Calculated properties

Mg2Au4Ga (C2/m)
functional: r²SCAN
states at the Fermi level per eV per atom of its element (Au 5d): 0.068
states at the Fermi level per eV per atom of its element (Ga 4s): 0.10
states at the Fermi level per eV per atom of its element (Ga 4p): 0.50

orthorhombic Ni₂SnGe (nickel tin germanide) (Pbcm, No. 57)
functional: r²SCAN
reflectance (450 nm): 49 %
reflectance (550 nm): 55 %
reflectance (633 nm): 56 %
reflectance (650 nm): 56 %

alpha-LaS2 (P21/c)
functional: r²SCAN shifted to the HSE06 gap
calculated onset above band gap: 1.37 eV
onset of direct absorption at 10 per μm: 2.78 eV
direct absorption at 589 nm: 0.021 per μm
efficiency of an ideal solar cell 0.5 μm thick by direct absorption: 4.1 %

NbVTe4 (P2/m)
functional: r²SCAN+rVV10
elastic constant (C44): 10.6 GPa
elastic constant (C55): 9.7 GPa
elastic constant (C66): 31.1 GPa
elastic constant (C15): -0.2 GPa
elastic constant (C25): 0.6 GPa
elastic constant (C35): -0.2 GPa

tetragonal TiVSb (titanium vanadium antimonide) (I4/mmm, No. 139)
functional: r²SCAN
electrons per atom (filled shells, Sb 5p): 3.8
band centre from the Fermi level (filled shells, Sb 5p): -3.91 eV

hexagonal LaRhSb (lanthanum rhodium antimonide) (P6₃/mmc, No. 194)
functional: r²SCAN+rVV10
volume: 24.8 Å³/atom

ZrTaIr2 (Pmma)
functional: r²SCAN
reflectance (450 nm): 51 %
reflectance (550 nm): 53 %
reflectance (633 nm): 54 %
reflectance (650 nm): 53 %

HgTaI6 (C2/m)
functional: r²SCAN+rVV10
energy of formation: -0.41 eV/atom

orthorhombic BaZnO₂ (barium zinc oxide) (Cmcm, No. 63)
functional: r²SCAN
hole mass (along c): 0.82 m_e
hole mass (along a): 5.0 m_e

monoclinic Rb₃LaAc₂Te₆ (rubidium lanthanum actinium telluride) (C2/m, No. 12)
functional: r²SCAN+rVV10
electron mass (at 3° from the normal to the ab plane): 0.66 m_e
electron mass (across that direction): 0.50 m_e

Hf2Ni3PdAl2 (P-4m2)
functional: r²SCAN
interband ε2 (0.5 eV): 41
interband ε2 (0.75 eV): 45
interband ε2 (1 eV): 34
interband ε2 (1.25 eV): 17
interband ε2 (1.5 eV): 11
interband ε2 (2 eV): 9.5

La6Al2N (Fm-3m)
functional: r²SCAN
electrons outside the atoms per formula unit: 0.14

triclinic C₇H₁₀NO₅P (P1̄, No. 2)
functional: r²SCAN+rVV10
calculated least direct gap: 3.89 eV

K4U3TiN8 (C2)
functional: HSE
calculated band gap: 2.55 eV

hexagonal Ba-Sr-Sn compound BaSrSn (P6̄2m, No. 189)
functional: r²SCAN
shear modulus: 17.4 GPa
Young's modulus: 42.7 GPa
Poisson ratio: 0.23
density: 4.58 g/cm³
hydrostatic bulk modulus: 26.0 GPa
universal anisotropy index: 0.18

cubic GeV₄Te₄S₄ (F4̄3m, No. 216)
functional: r²SCAN
mean electron mass: 0.26 m_e

triclinic YPSe₃S (P1̄, No. 2)
functional: r²SCAN+rVV10
mean electron mass: 0.88 m_e

monoclinic Fe₂O₇C₂ (C2/c, No. 15)
functional: r²SCAN+U+rVV10
mean electron mass: 19.00 m_e

tetragonal Mn-Pt-Cu compound MnPt₂Cu (P4/mmm, No. 123)
functional: r²SCAN
quadrupole coupling size (Cu): 7.99 MHz
highest NQR line (Cu): 4.02 MHz

RbLi2(OH)3 (P21/m)
functional: HSE
calculated band gap: 6.40 eV

tetragonal Hf₂ZrTiN (hafnium zirconium titanium nitride) (P4/mmm, No. 123)
functional: r²SCAN
mean Bader charge (Hf): 0.53 e
mean Bader charge (Zr): 0.83 e
mean Bader charge (Ti): 0.23 e
mean Bader charge (N): -2.12 e

orthorhombic Mg₂GeO₄ (magnesium orthogermanate) (Imma, No. 74)
functional: r²SCAN
electron density of states mass: 0.34 m_e
effective density of conduction states at 300 K: 5e+18 per cm³
distance to the next conduction band: 1.59 eV
hole mass: 4.1 m_e
hole density of states mass: 7.5 m_e
effective density of valence states at 300 K: 5.2e+20 per cm³

tetragonal Sc₂FePtC (scandium iron platinum carbide) (P4/mmm, No. 123)
functional: r²SCAN
permittivity at 633 nm (ε1): 2.5
permittivity at 633 nm (ε2): 14

beta-Pb3(PO4)2 (R-3m)
functional: r²SCAN+rVV10
bulk modulus: 84 GPa
experimental value: bulk modulus 43.93 GPa (trigonal high-pressure phase, 298 K, fit to data at 1.8-6 GPa, extrapolated to zero pressure, compression)